Computed values

- H interstitial in amorphous Sn-Zn-O (Sn:Zn = 2:1): r2SCAN meta-GGA (remark: a learned potential made the glass; not checked against measurements; leaves out levels buried in the valence band; some of its traps are shallow in r2SCAN, and may ionise in a larger cell) site-to-site standard deviation of the filled KS defect state, q = -1, hydroxyl plus two trapped electrons 0.49 eV
- V_OH defect (one H inside an O vacancy) in a-Ga-Sn-Zn-O with Ga:Sn:Zn = 1:2:4: DD-PBE0 (remark: a learned potential made the glass; not checked against measurements; leaves out levels buried in the valence band; some of its traps are shallow in r2SCAN, and may ionise in a larger cell) inter-site standard deviation of the occupied defect-state Kohn-Sham eigenvalue, charge -1 0.31 eV
- O-site vacancy in 5:1 In:Ge amorphous oxide (cation atomic ratio): r2SCAN meta-GGA (remark: a learned potential made the glass; probably too shallow; leaves out levels buried in the valence band; some of its traps are shallow in r2SCAN, and may ionise in a larger cell) inter-site standard deviation of the occupied defect-state Kohn-Sham eigenvalue, charge 0 0.35 eV